{"compound": "Mg3YLu3Co2 intermetallic", "space_group": "Pm", "method": "PET-OMat-S (machine-learned potential)", "shear modulus (Hill average) [GPa]": 24.61, "Young's modulus (Hill average) [GPa]": 62.66, "highest zone-centre vibration of the computed cell [cm⁻¹]": 244.4, "energy of mixing from Mg3Y4Co2 and Mg3Lu4Co2 in the P2/m structure [meV/atom]": 5.568, "Poisson's ratio (Hill average)": 0.273, "longitudinal speed of sound in a polycrystal [km/s]": 3.493}
{"compound": "calcium ruthenium hydride Ca2RuH6", "space_group": "Fm-3m", "method": "SevenNet-0 (machine-learned potential)", "shear modulus (Hill average) [GPa]": 19.40, "Young's modulus (Hill average) [GPa]": 51.43, "elastic constant C11 [GPa]": 79.51, "elastic constant C12 [GPa]": 34.02, "elastic constant C44 [GPa]": 17.44, "Poisson's ratio (Hill average)": 0.326}